Computed values

compound & space group & system & expt. & functional & remark & result \\
\hline
TaRbO$_{3}$ & #160 & - & - & r²SCAN & - & calculated density 7.87 g/cm^3; E$_{compound}$ − E$_{competing}$ phases 21 meV atom⁻¹; cohesion energy 6.28 eV atom⁻¹ \\
Ba$_{2}$CsGeO$_{4}$F & #140 & - & - & a fit to the RPA's screening (on r2SCAN's bands) & - & screening parameter μ 1.36 Å⁻¹ \\
FeCa$_{6}$N$_{5}$ & #161 & - & - & r²SCAN & - & mean atomic volume 17.4 Å³ per atom \\
(100) Cs$_{2}$Te$_{2}$ surface & #55 & - & - & r2SCAN+rVV10 & - & ionization potential (IP) 2.93 eV \\
NbZr$_{6}$Y$_{5}$N$_{12}$ & #123 & - & - & PBEsol & - & calculated density 6.85 g/cm^3; E$_{compound}$ − E$_{competing}$ phases 83 meV atom⁻¹; density of states at the Fermi energy 0.25 per eV per atom \\
Rb5AlO4 & Pca21 & - & - & r²SCAN & - & bulk modulus K 23 GPa \\
(10$\bar{1}$2) NiAs-type MgTe surface & - & - & - & r2SCAN+rVV10 & - & surface energy γ 0.55 J m-2 \\
vaterite CaCO$_{3}$ (Cc model) & - & (010) surface plane & CaCO3 (R-3c): surface energy = 0.23 J/m² (single crystal, solid-vapour) & r²SCAN & - & surface energy γ 1.01 J m-2 \\
GaMn$_{2}$Ge$_{2}$N$_{5}$ & #21 & - & - & r²SCAN & - & bulk modulus K 175 GPa \\
ordered Ge$_{0.3125}$Si$_{0.6875}$ & #1 & - & - & r²SCAN & - & formation energy per atom 0.01 eV atom⁻¹ \\
Zn$_{2}$BaAs$_{2}$ & #164 & temperature: 600, bands: hse06, carriers: electrons, doping: 19 & - & perturbation theory (r2SCAN) & - & clamped-ion permittivity ε$_{∞}$ used for AMSET transport calculations 11.8 \\
GaMn$_{3}$Ba$_{2}$GeAs$_{3}$ & #1 & - & - & r²SCAN & - & calculated density 5.69 g/cm^3; E$_{compound}$ − E$_{competing}$ phases 83 meV atom⁻¹; cohesion energy 3.69 eV atom⁻¹; density of states at the Fermi energy 0.07 per eV per atom \\
Rh$_{2}$TeO$_{6}$ & #58 & - & - & r²SCAN & - & mean atomic volume 10.8 Å³ per atom \\
ReN$_{3}$ & #59 & - & - & Meep, on r2SCAN & - & wire-grid polarizer extinction ratio at 193 nm 28.4 dB; transmittance of the wire-grid polariser at a wavelength of 193 nm 28 % \\
CuSr$_{2}$O$_{3}$ & #71 & - & - & r2SCAN+U & - & formation energy per atom -2.38 eV atom⁻¹ \\
Sn$_{2}$LiKTe$_{3}$ & #186 & - & - & r2SCANh & - & formation energy per atom -0.67 eV atom⁻¹ \\
Bi$_{3}$SbSe$_{3}$ & #11 & - & - & r2SCAN+rVV10 & - & shear elastic modulus 16 GPa; modulus of elasticity 40 GPa \\
(100) Ni$_{3}$Zn$_{2}$O$_{8}$ surface & #12 & no spin & - & r2SCAN+U & - & ionization potential (IP) 6.90 eV \\
Sn$_{2}$PbO$_{6}$ & #60 & carriers: electrons, level: amset-hse06, length: 40, thickness: 5, oxide: 1.5, gates: 1, supply: 1, off: -10 & - & DEVSIM, from AMSET on HSE06's bands & - & on-state current of the n-type transistor 903 μA/μm \\
Mo$_{8}$C$_{15}$O$_{8}$N$_{3}$Cl$_{16}$ & #5 & - & - & r2SCAN+rVV10 & - & calculated density 3.52 g/cm^3; E$_{compound}$ − E$_{competing}$ phases 81 meV atom⁻¹; cohesion energy 5.35 eV atom⁻¹; density of states at the Fermi energy 0.29 per eV per atom \\
Ir$_{3}$ScB & #194 & - & - & r²SCAN & - & magnetic moment per atom 0.00 μB/atom \\
Sn$_{3}$SrO$_{4}$ & #190 & - & - & HSE06 & - & formation energy per atom -1.66 eV atom⁻¹ \\
(0001) Mo$_{3}$AlGa$_{3}$Mn$_{2}$BeMgO$_{16}$ surface & #156 & - & - & r²SCAN & may be polar & surface energy γ 1.23 J m-2 \\
Ta$_{5}$Se$_{8}$ & #194 & gap: HSE06 & - & Meep, on r2SCAN+rVV10 & - & mask ΔBF between two pitches 5.0 nm; dense-line contrast of the mask 96.6 % \\